Calculated properties

Crystal, Space group, System, Theory, Remark, net reaction energy per atom removed [eV]
β-ZrF4(100) with one added ZrF4 unit, -, "reaction Zr* + 4 F* + 2 NH3(g) → ZrF4(NH3)2(g) at the added Zr atom (originally bonded to 6 F), 1.54 nm² cell", RPBE//r2SCAN+rVV10, not checked against measurements, -1.35
"fluorinated β-Ga2O3(010), with 11.6 F per nm²", -, "reaction Ga* + 3 F* + H2O(g) → Ga vacancy + GaF2(OH)(g) + HF(g) at a top Ga atom (originally bonded to 3 F and 2 O), 1.37 nm² cell", r2SCAN+rVV10, "this method missed its lab check on which materials etch; the surface is metastable, as it has a lower form", 5.14
ZnCl₂ in its bulk form, Pna21, etch reaction ZnCl2(s) + HNMe2(g) → ZnCl(NMe2)(g) + HCl(g), HSE06-D3(BJ)//r2SCAN+rVV10, only r2SCAN+rVV10 has a lab check's verdict, 2.92
amorphous form of HfF₄, -, "reaction Hf* + 4 F* + 3 HCOOH(g) → Hf vacancy + HfF(HCOO)3(g) + 3 HF(g) at a top Hf atom (originally bonded to 6 F), in-plane supercell area: 1.39 nm2", r2SCAN+rVV10, this method missed its lab check on which materials etch; one site of one small amorphous model, 3.37
clean (011̄2)-oriented α-Fe₂O₃ slab, -, "reaction Fe* + 3 Hacac(g) → Fe vacancy holding 3 H + Fe(acac)3(g) at a top Fe atom (originally bonded to 5 O), in-plane supercell area: 1.35 nm2", ωB97M-V//r2SCAN+rVV10, r2SCAN+rVV10 missed its lab check on which materials etch; another spin state is close in energy, -1.92
MgCl₂ in its bulk form, R-3m, etch reaction MgCl2(s) + CO(g) → MgCl2(CO)(g), r2SCAN+rVV10, -, 2.22
amorphous HfOF2, -, "reaction Hf* + 4 F* + 3 Al(CH3)3(g) → Hf vacancy + HfF(CH3)3(g) + 3 AlF(CH3)2(g) at a top Hf atom (originally bonded to 6 F), 1.39 nm² cell", HSE06-D3(BJ)//r2SCAN+rVV10, r2SCAN+rVV10 missed its lab check on which materials etch; one site of one small amorphous model, 3.28
AlF₃ in its bulk form, R-3c, etch reaction AlF3(s) + 2 C2H6(g) → AlF(C2H5)2(g) + 2 HF(g), rev-vdW-DF2//r2SCAN+rVV10, only r2SCAN+rVV10 has a lab check's verdict, 6.64
ZrF₄ in its bulk form, C2/c, etch reaction ZrF4(s) + 2 Hdmae(g) → ZrF2(dmae)2(g) + 2 HF(g) (dmae = 2-dimethylaminoethoxide), HSE06-D3(BJ)//r2SCAN+rVV10, only r2SCAN+rVV10 has a lab check's verdict, 2.08
fluorine-terminated m-HfO₂(1̄11) with a F surface density of 18.3 nm⁻², -, "reaction Hf* + 4 F* + HCl(g) → Hf vacancy + HfF3Cl(g) + HF(g) at a top Hf atom (originally bonded to already come out onto the surface, 6.3 Å from its site, and has 6 F), surface: rebuilt, cell area: 1.31 nm²", RPBE//r2SCAN+rVV10, "r2SCAN+rVV10 missed its lab check on which materials etch; the surface has many rebuilt forms, and lower ones may exist; the surface is metastable, as it has a lower form", 1.25
"fluorinated anatase TiO2(101), with 10.3 F per nm²", -, "reaction Ti* + 4 F* + 2 SiCl4(g) → Ti vacancy + TiF2Cl2(g) + 2 SiFCl3(g) at a top Ti atom (originally bonded to 4 O and 2 F), 1.16 nm² cell", RPBE//r2SCAN+rVV10, r2SCAN+rVV10 missed its lab check on which materials etch, 0.76
fluorinated wurtzite ZnO (101̄0) surface with an F coverage of 11.9 nm⁻², -, "reaction Zn* + 2 F* + CF3COOH(g) → Zn vacancy + ZnF(CF3COO)(g) + HF(g) at a top Zn atom (originally bonded to 4 F and 1 O), in-plane supercell area: 1.34 nm2", RPBE//r2SCAN+rVV10, "r2SCAN+rVV10 missed its lab check on which materials etch; the surface is metastable, as it has a lower form", 1.42
bare rutile SnO2(110), -, "reaction Sn* + 4 CH3OH(g) → Sn vacancy holding 4 H + Sn(OCH3)4(g) at a top Sn atom (originally bonded to 5 O), 1.29 nm² cell", RPBE//r2SCAN+rVV10, r2SCAN+rVV10 missed its lab check on which materials etch; sensitive to the slab's thickness, -0.13
α-Al₂O₃(0001) slab with a fluorinated surface holding 15.3 F per nm², -, "reaction Al* + 3 F* + SiCl4(g) → Al vacancy + AlF2Cl(g) + SiFCl3(g) at a top Al atom (originally bonded to 3 O and 3 F), in-plane supercell area: 1.37 nm2", HSE06-D3(BJ)//r2SCAN+rVV10, r2SCAN+rVV10 missed its lab check on which materials etch, 4.32
(001) facet of CuCl₂, -, "reaction Cu* + 2 Cl* + PMe3(g) → Cu vacancy + CuCl2(PMe3)(g) at a top Cu atom (originally bonded to 4 Cl), in-plane supercell area: 1.67 nm2", rev-vdW-DF2//r2SCAN+rVV10, not checked against measurements; a lower magnetic state may exist; its electronic state is in doubt, 1.11
"fluorinated bixbyite In2O3(111), with 3.4 F per nm²", -, "reaction In* + 3 F* + TMEDA(g) → In vacancy + InF3(TMEDA)(g) (TMEDA = tetramethylethylenediamine) at a top In atom (originally bonded to 3 O and 3 F), 1.78 nm² cell", rev-vdW-DF2//r2SCAN+rVV10, not checked against measurements, 3.32
CaF2(111), -, "reaction Ca* + 2 F* + NH3(g) → Ca vacancy + CaF2(NH3)(g) at a top Ca atom (originally bonded to 7 F), 1.52 nm² cell", RPBE//r2SCAN+rVV10, not checked against measurements, 3.98
InF₃ in its bulk form, R-3c, etch reaction InF3(s) + HCl(g) → InF2Cl(g) + HF(g), HSE06-D3(BJ)//r2SCAN+rVV10, only r2SCAN+rVV10 has a lab check's verdict, 2.60
AgCl(100), -, "reaction Ag* + Cl* + NH3(g) → Ag vacancy + AgCl(NH3)(g) at a top Ag atom (originally bonded to 4 Cl), 1.81 nm² cell", RPBE//r2SCAN+rVV10, "not checked against measurements; the whole slab distorted, so it may not be the real surface", -0.15
bulk GaF3, R-3c, etch reaction GaF3(s) + 2 HI(g) → GaFI2(g) + 2 HF(g), r2SCAN+rVV10, -, 1.72
(101̄4) facet of MnCl₂, -, "reaction Mn* + 2 Cl* + 2 Hhfac(g) → Mn vacancy + Mn(hfac)2(g) + 2 HCl(g) at a top Mn atom (originally bonded to 5 Cl), in-plane supercell area: 1.58 nm2", rev-vdW-DF2//r2SCAN+rVV10, r2SCAN+rVV10 missed its lab check on which materials etch, 1.98
LaF₃ in its bulk form, P-3c1, etch reaction LaF3(s) + 2 HCOOH(g) → LaF(HCOO)2(g) + 2 HF(g), ωB97M-V//r2SCAN+rVV10, only r2SCAN+rVV10 has a lab check's verdict, 4.39
ZnF₂ in its bulk form, P42/mnm, etch reaction ZnF2(s) + CH3OH(g) → ZnF(OCH3)(g) + HF(g), RPBE//r2SCAN+rVV10, only r2SCAN+rVV10 has a lab check's verdict, 1.66
CuI in its bulk form, F-43m, etch reaction CuI(s) + 2 CO(g) → CuI(CO)2(g), r2SCAN+rVV10, -, -0.11
bulk SnF4, I4/mmm, etch reaction SnF4(s) + HNMe2(g) → SnF3(NMe2)(g) + HF(g), rev-vdW-DF2//r2SCAN+rVV10, only r2SCAN+rVV10 has a lab check's verdict, 1.72
MgF2(110), -, "reaction Mg* + 2 F* + CH3OH(g) → Mg vacancy + MgF(OCH3)(g) + HF(g) at a top Mg atom (originally bonded to 5 F), 1.58 nm² cell", r2SCAN+rVV10, this method missed its lab check on which materials etch, 6.87
CoCl₂ in its bulk form, R-3m, etch reaction CoCl2(s) + HI(g) → CoClI(g) + HCl(g), rev-vdW-DF2//r2SCAN+rVV10, only r2SCAN+rVV10 has a lab check's verdict, 1.69
NiO in its bulk form, Fm-3m, etch reaction NiO(s) + 2 Hhfac(g) → Ni(hfac)2(g) + H2O(g), HSE06-D3(BJ)//r2SCAN+rVV10, only r2SCAN+rVV10 has a lab check's verdict; a structure isn't fully relaxed; another spin state is close in energy, 0.45
amorphous form of AlOF, -, "reaction Al* + 3 F* + 2 HCl(g) → Al vacancy + AlFCl2(g) + 2 HF(g) at a top Al atom (originally bonded to 4 F and 2 O), surface: rebuilt, cell area: 1.39 nm²", rev-vdW-DF2//r2SCAN+rVV10, r2SCAN+rVV10 missed its lab check on which materials etch; one site of one small amorphous model, 5.15
fluorine-terminated m-HfO₂(1̄11) with a F surface density of 18.3 nm⁻², -, "reaction Hf* + 4 F* + 2 C2H6(g) → Hf vacancy + HfF2(C2H5)2(g) + 2 HF(g) at a top Hf atom (originally bonded to already come out onto the surface, 6.3 Å from its site, and has 6 F), surface: rebuilt, cell area: 1.31 nm²", HSE06-D3(BJ)//r2SCAN+rVV10, "r2SCAN+rVV10 missed its lab check on which materials etch; the surface has many rebuilt forms, and lower ones may exist; the surface is metastable, as it has a lower form", 7.26
bare Cu₂O(111) surface, -, "reaction Cu* + Hacac(g) → Cu vacancy holding 1 H + Cu(acac)(g) at a top Cu atom (originally bonded to 1 O), in-plane supercell area: 1.24 nm2", rev-vdW-DF2//r2SCAN+rVV10, r2SCAN+rVV10 missed its lab check on which materials etch; its electronic state is in doubt, 1.53
bulk NiCl2, R-3m, etch reaction NiCl2(s) + 2 PMe3(g) → NiCl2(PMe3)2(g), rev-vdW-DF2//r2SCAN+rVV10, only r2SCAN+rVV10 has a lab check's verdict; another spin state is close in energy, -1.44